First-principles data

MgHf2O5 in #63 by a search for surface states (r²SCAN) -> calculated band gap narrowing due to unoccupied surface states 0.17 eV, calculated extension of filled surface states into the gap from the valence band edge 0.28 eV, calculated energy range of the band gap covered by surface states 0.46 eV
Hf3SnO8 in #3 by a search for surface states (r²SCAN) -> calculated band gap narrowing due to unoccupied surface states 0.45 eV, calculated extension of filled surface states into the gap from the valence band edge 0.58 eV, calculated energy range of the band gap covered by surface states 1.03 eV
defect chalcopyrite Hg2SnSe4 by a search for surface states (r²SCAN) -> calculated band gap narrowing due to unoccupied surface states 0.00 eV, calculated extension of filled surface states into the gap from the valence band edge 0.08 eV, calculated energy range of the band gap covered by surface states 0.08 eV
GaGeSe in #166 by a search for surface states (r²SCAN) -> calculated band gap narrowing due to unoccupied surface states 0.00 eV, calculated extension of filled surface states into the gap from the valence band edge 0.00 eV, calculated energy range of the band gap covered by surface states 0.00 eV
TlGaTe2 in I4/mcm by a search for surface states (r²SCAN+rVV10) (remark: may differ on a face or cut of like energy) -> calculated band gap narrowing due to unoccupied surface states 0.00 eV, calculated extension of filled surface states into the gap from the valence band edge 0.00 eV, calculated energy range of the band gap covered by surface states 0.00 eV
Ag2BeGeSe4 in #82 by a search for surface states (r²SCAN) (remark: may differ on a face or cut of like energy; a learned potential puts a cut that couldn't be used 0.08 J/m² lower) -> calculated band gap narrowing due to unoccupied surface states 0.13 eV, calculated extension of filled surface states into the gap from the valence band edge 0.31 eV, calculated energy range of the band gap covered by surface states 0.44 eV
HgCd2S3 in #9 by a search for surface states (r²SCAN+rVV10) (remark: may differ on a face or cut of like energy) -> calculated band gap narrowing due to unoccupied surface states 0.00 eV, calculated extension of filled surface states into the gap from the valence band edge 0.07 eV, calculated energy range of the band gap covered by surface states 0.07 eV
strontium zirconium selenide in #62 by a search for surface states (r²SCAN+rVV10) -> calculated band gap narrowing due to unoccupied surface states 0.00 eV, calculated extension of filled surface states into the gap from the valence band edge 0.00 eV, calculated energy range of the band gap covered by surface states 0.00 eV
TlTaS3 in #62 by a search for surface states (r²SCAN+rVV10) (remark: may differ on a face or cut of like energy; a narrow gap among heavy atoms, without spin-orbit coupling) -> calculated band gap narrowing due to unoccupied surface states 0.00 eV, calculated extension of filled surface states into the gap from the valence band edge 0.00 eV, calculated energy range of the band gap covered by surface states 0.00 eV
wurtz-stannite Cu2MgSiS4 by a search for surface states (r²SCAN) -> calculated band gap narrowing due to unoccupied surface states 0.00 eV, calculated extension of filled surface states into the gap from the valence band edge 0.00 eV, calculated energy range of the band gap covered by surface states 0.00 eV
Ca2BiO2(AsO4) in #36 by a search for surface states (r²SCAN) (remark: may differ on a face or cut of like energy) -> calculated band gap narrowing due to unoccupied surface states 0.21 eV, calculated extension of filled surface states into the gap from the valence band edge 0.00 eV, calculated energy range of the band gap covered by surface states 0.21 eV
AgCu3Ga4Te8 in #1 by a search for surface states (r²SCAN+rVV10) (remark: may differ on a face or cut of like energy) -> calculated band gap narrowing due to unoccupied surface states 0.00 eV, calculated extension of filled surface states into the gap from the valence band edge 0.00 eV, calculated energy range of the band gap covered by surface states 0.00 eV
TaVO5 in Pnma by a search for surface states (r²SCAN) -> calculated band gap narrowing due to unoccupied surface states 0.00 eV, calculated extension of filled surface states into the gap from the valence band edge 0.26 eV, calculated energy range of the band gap covered by surface states 0.26 eV
CdGaSbTe in #160 by a search for surface states (r²SCAN) -> calculated band gap narrowing due to unoccupied surface states 0.00 eV, calculated extension of filled surface states into the gap from the valence band edge 0.00 eV, calculated energy range of the band gap covered by surface states 0.00 eV
foordite (tin niobate) by a search for surface states (r²SCAN) -> calculated band gap narrowing due to unoccupied surface states 0.00 eV, calculated extension of filled surface states into the gap from the valence band edge 0.00 eV, calculated energy range of the band gap covered by surface states 0.00 eV
ScInN2 in #33 by a search for surface states (r²SCAN) (remark: may differ on a face or cut of like energy) -> calculated band gap narrowing due to unoccupied surface states 0.35 eV, calculated extension of filled surface states into the gap from the valence band edge 0.44 eV, calculated energy range of the band gap covered by surface states 0.79 eV